Task: estimate the DFT-r2SCAN result for NiAl(110) / SiO2(0001) α-quartz (O-terminated) coincidence interface containing interstitial B (areal solute density 1/1.74 nm⁻², commensurate 15:8 surface cells, θ = 30°, ε(SiO2) = 2.9%, 0.8%) (remark: this method missed its lab check; an idealized interface, with no sites tried inside the SiO2; the partner has distorted; the fracture surfaces are metastable; the conductor would break within itself first; the bare oxygen-rich face may have a lower form).
Answer: Rice-Wang strengthening energy per solute atom (positive = strengthening, negative = embrittling), solute remaining on the NiAl surface 0.21 eV and solute-induced change in the work of separation per unit area, with the solute left on the NiAl fracture surface 0.02 J m⁻²

Task: estimate the transition-state theory on ωB97M-V//r2SCAN+rVV10 result for the reaction N-H* + Hf(NMe2)4 → N-Hf(NMe2)3* + HNMe2 (Hf(NMe2)4 = tetrakis(dimethylamido)hafnium) at a full inhibitor layer of 1,2,4-triazole (bound by triazole + NH2* → C2H2N3* + NH3; 3.4 per nm²), less one molecule per cell, on a-Si3N4 with 4.3 NH2/nm² and 4.3 NH/nm² (cell footprint 1.16 nm², gas pressure set to 10 Pa) (remark: not checked against measurements; its edge-sharing tetrahedra may be unusually reactive; one patch of a glass that a learned potential made; the slab has a lower form; with estimated vibrations).
Answer: common logarithm of the net per-site reaction rate in s⁻¹ at 150 °C, competition from other reactions ignored -3.3, common logarithm of the net per-site reaction rate in s⁻¹ at 250 °C, competition from other reactions ignored -3.6 and common logarithm of the net per-site reaction rate in s⁻¹ at 350 °C, competition from other reactions ignored -3.9

Q: What does DFT-PBEsol give for Li2BaMg2Si2 (#166) (after r2SCAN structural relaxation) (remark: it has a gap, or nearly one, in some functional, so may be no metal)?
A: The ρλ along the a axis at constant λ is 87.5 ×10⁻¹⁶ Ω m², the ρ₀λ product along c (constant mean free path approximation) is 97.8 ×10⁻¹⁶ Ω m² and the resistivity scaling figure of merit ρλ (constant-λ approximation, from orientation-averaged σ) is 90.7 ×10⁻¹⁶ Ω m².

Q: What does r2SCAN+rVV10 give for a free-standing (001) film of 2 cation layers cut from non-polar orthorhombic (Pbcn) HfO2 (indexed on a 4.9 × 5.7 × 5.2 Å cell, bare) (remark: not checked against measurements; the film left that phase as it relaxed, and what it became depends on the search)?
A: The cation layer 1–2 spacing (surface layer = 1, avg. of both sides) is 2.731 Å.

Task: estimate the DFT-PBEsol result for polar o-Hf0.5Zr0.5O2 with 25% of the cations replaced by Ti (mechanically free, single SQS configuration Hf12Zr12Ti8O64, uniform polarization flip, spacer layers turn polar and polar layers turn into spacers) (remark: not checked against measurements).
Answer: barrier height for polarization switching 22.6 meV per formula unit, energy difference between the reversed and initial states at fixed dopant positions -9.8 meV per formula unit and P_s along c (ΔP/2) 46.7 μC cm⁻²

Q: What does r2SCAN-D4//ωB97X-D3(BJ) give for the gas-phase dissociative ionization e⁻ + YEtCl2 → YEtCl⁺ (rearranged) + Cl + 2 e⁻ (remark: not checked against measurements)?
A: The thermochemical threshold at 0 K is 11.19 eV.

Q: What does r2SCAN+rVV10 give for the reaction O-H* + MoCl5 → O-MoCl4* + HCl at a full inhibitor layer of aniline (bound by aniline + OH* → C6H6N* + H2O; 2.3 per nm²) on hydroxylated m-ZrO2(-111) slab carrying 4.5 bridging OH per nm² (surface cell area 1.33 nm²) (remark: not checked against measurements; from a constrained structure, not a true saddle)?
A: The transition-state level, with the zero of energy at the separated reactants is -0.83 eV, the activation barrier from the adsorbed state is 1.31 eV and the ΔE_TS = E_TS(with inhibitor) − E_TS(without inhibitor), best site on each surface is 1.26 eV.

Task: estimate the rev-vdW-DF2 result for the reaction Ru(EtCp)(dmpd)* + H* → Ru(EtCp)* + Hdmpd* on Ru(10-15) (Hdmpd: 2,4-dimethyl-1,3-pentadiene, dmpd: 2,4-dimethylpentadienyl) (remark: this method puts whole depositions too far uphill).
Answer: reaction energy for separately adsorbed reactants and products -1.85 eV